Simulation summary

[TASK on r2SCAN geometries] Cd-doped GaN (P63mc, 2.08% of Ga sites substituted, 9.2×10²⁰ cm⁻³), regularly spaced neutral dopants, constrained to the pristine r2SCAN cell, no SO coupling (remark: not checked against measurements): Cd character of the CBM = 1.1 %, conduction band edge spin splitting (minority minus majority) = 0.008 eV